compound  space group  case  method  result
cobalt titanium nickel nitride CoTiNi2N  P4/mmm, no. 123  on the lattice of CoPtNi2N  AM05  density of states within about 0.4 eV of the Fermi level 1.401 states/eV per atom; largest spin moment on one atom 0.000 μB
In3GaNAs3  Cm  -  HSE  density of states within about 0.4 eV of the Fermi level 0.069 states/eV per atom
Sc2TiMnAu8  I4/mmm  -  GGA-PBEsol  density of states within about 0.4 eV of the Fermi level 0.376 states/eV per atom; spin polarisation near the Fermi level 6.11 %; shear modulus (Hill average) 46.21 GPa; Young's modulus (Hill average) 125.7 GPa; elastic constant C11 262.4 GPa; elastic constant C12 53.98 GPa
Ge11C5  P3m1  -  HSE  density of states within about 0.4 eV of the Fermi level 0.107 states/eV per atom
Ca2 Ge3 Ru4 Si1 Sr2  I4mm, no. 107  +1.6% biaxial strain in the (001) plane  r²SCAN  density of states within about 0.4 eV of the Fermi level 0.366 states/eV per atom; energy relative to the unstrained cell 5.838 meV/atom; mean in-plane stress, positive in tension 2.719 GPa
Nb5Co  P2/m  -  HSE  density of states within about 0.4 eV of the Fermi level 0.719 states/eV per atom
Ge3 Se6 Sn2  C2, no. 5  -  rVV10  density of states within about 0.4 eV of the Fermi level 0.347 states/eV per atom
yttrium lutetium cobalt carbide YLuCo2C2  Fmmm, no. 69  -  rev-vdW-DF2  density of states within about 0.4 eV of the Fermi level 0.688 states/eV per atom; spin polarisation near the Fermi level -21.76 %; largest spin moment on one atom 0.372 μB
Ba2SrMgO  P4/mmm  -  vdW-DF  density of states within about 0.4 eV of the Fermi level 0.728 states/eV per atom; shear modulus (Hill average) 16.95 GPa; Young's modulus (Hill average) 43.41 GPa; highest zone-centre vibration of the computed cell 262.3 cm⁻¹; Poisson's ratio (Hill average) 0.280; longitudinal speed of sound in a polycrystal 3.766 km/s
Sn3Ge2Si7  Cm  -  optPBE-vdW  density of states within about 0.4 eV of the Fermi level 0.095 states/eV per atom
Ta3NbV2C6  P4mm  -  HSE  density of states within about 0.4 eV of the Fermi level 0.329 states/eV per atom
Ti-Ni-Al compound TiNi2Al9  P-1, no. 2  -  LDA  density of states within about 0.4 eV of the Fermi level 0.450 states/eV per atom
Nb-Rh-Bi compound NbRhBi  F-43m, no. 216  -  AM05  density of states within about 0.4 eV of the Fermi level 1.236 states/eV per atom; largest spin moment on one atom 0.000 μB
Hf2 S1 Se3  P-1, no. 2  on the lattice of Ti2SSe3  r²SCAN  density of states within about 0.4 eV of the Fermi level 0.101 states/eV per atom
cobalt cyanamide  P63/mmc, no. 194  -  GGA-PBEsol  density of states within about 0.4 eV of the Fermi level 0.463 states/eV per atom
Sr-Ca-Pt-Ga compound SrCaPt2Ga  C2, no. 5  -  LDA  density of states within about 0.4 eV of the Fermi level 0.427 states/eV per atom
Br4 O1 Tl1 W1  C2/m, no. 12  -  rVV10  density of states within about 0.4 eV of the Fermi level 0.594 states/eV per atom
Hf-Sn compound Hf2Sn  Fmmm, no. 69  -  HSE  density of states within about 0.4 eV of the Fermi level 0.391 states/eV per atom; highest zone-centre vibration of the computed cell 182.1 cm⁻¹
cobalt zirconium germanide Co2ZrGe2  I4/mmm, no. 139  -  GGA-PBEsol  density of states within about 0.4 eV of the Fermi level 0.703 states/eV per atom
hafnium zirconium germanide HfZrGe2  Pm, no. 6  -  r²SCAN  density of states within about 0.4 eV of the Fermi level 0.351 states/eV per atom; highest zone-centre vibration of the computed cell 264.3 cm⁻¹; energy of mixing from ZrGe and HfGe in the Cmcm structure 1.202 meV/atom
Sc-Zn-Al-In compound Sc3ZnAlIn  I4/mmm, no. 139  -  HSE  density of states within about 0.4 eV of the Fermi level 0.424 states/eV per atom; highest zone-centre vibration of the computed cell 290.2 cm⁻¹; energy of mixing from Sc3ZnAl2 and Sc3ZnIn2 in the P4/mmm structure 15.01 meV/atom
S1 Te7 Ti4  P3m1, no. 156  on the lattice of Mo4STe7  r2SCAN+rVV10  density of states within about 0.4 eV of the Fermi level 0.624 states/eV per atom
Cr-Ir-Au compound Cr2Ir5Au  I4/mmm, no. 139  -  WC  density of states within about 0.4 eV of the Fermi level 0.990 states/eV per atom; spin polarisation near the Fermi level 45.07 %; largest spin moment on one atom 2.099 μB
C2 Mg2 Sc3 Sn2 Ti1  Fmmm, no. 69  -  HSE  density of states within about 0.4 eV of the Fermi level 0.262 states/eV per atom; highest zone-centre vibration of the computed cell 600.4 cm⁻¹; energy of mixing from MgSc2CSn and MgTi2CSn in the P4/mmm structure 18.53 meV/atom
O3-cobalt(IV) oxide  -  -  r²SCAN  density of states within about 0.4 eV of the Fermi level 0.660 states/eV per atom; spin polarisation near the Fermi level -85.67 %; largest spin moment on one atom 0.694 μB
hafnium zirconium antimonide HfZr3Sb2  P1, no. 1  -  r²SCAN  density of states within about 0.4 eV of the Fermi level 0.626 states/eV per atom; energy of mixing from Zr2Sb and Hf2Sb in the I4/mmm structure 0.371 meV/atom
MoW3N2  Pmm2  -  r²SCAN  density of states within about 0.4 eV of the Fermi level 0.342 states/eV per atom; highest zone-centre vibration of the computed cell 582.3 cm⁻¹; energy of mixing from Mo2N and W2N in the Pmmn structure 3.993 meV/atom
RuO2  Pa-3  -  vdW-DF  density of states within about 0.4 eV of the Fermi level 0.638 states/eV per atom
Nb6RuIr  Pm-3  -  LDA  density of states within about 0.4 eV of the Fermi level 0.725 states/eV per atom; shear modulus (Hill average) 98.41 GPa; Young's modulus (Hill average) 260.0 GPa; highest zone-centre vibration of the computed cell 296.5 cm⁻¹; energy of mixing from Nb3Ir and Nb3Ru in the Pm-3n structure -2.903 meV/atom; Poisson's ratio (Hill average) 0.321
Ta-Ir-Ni compound Ta3IrNi2  P4/mmm, no. 123  -  HISS  density of states within about 0.4 eV of the Fermi level 0.659 states/eV per atom
Ni-Cu-Ag-Al compound Ni4CuAgAl6  C2/m, no. 12  -  r²SCAN  density of states within about 0.4 eV of the Fermi level 0.279 states/eV per atom
Ti-W compound TiW4  P-1, no. 2  -  optB86b-vdW  density of states within about 0.4 eV of the Fermi level 0.640 states/eV per atom